DFT results

Task: estimate the PET-OMAD-S (machine-learned potential) result for Hf₂V₃Rh [R3̄m] (+1% biaxial strain in the (0001) plane, other dimensions held).
Answer: strain energy per atom 3.231 meV per atom and average in-plane stress (σ_xx + σ_yy)/2 (tensile > 0) 3.170 GPa

Task: estimate the GGA-PBEsol result for ThBi [R3̄m] (-2% uniaxial strain along [0001]) (remark: doubtful).
Answer: strain energy per atom 2.551 meV per atom